Calculations on Mn segregant at the coincidence interface between Rh(111) and β-Si$_{3}$N$_{4}$(0001) (one solute atom per 1.56 nm², with Si$_{3}$N$_{4}$ strained 2% and 2% to fit a 25:3 surface-cell match at 30° rotation) with r2SCAN (remark: not checked against measurements; an idealized interface, with no sites tried inside the Si3N4; the host has moments that may be an artifact; includes a transfer of charge that parted faces wouldn't have) yield a free-surface segregation energy of a solute from a substitutional site in bulk Rh to the Si$_{3}$N$_{4}$ fracture surface (negative if bound) of -0.13 eV.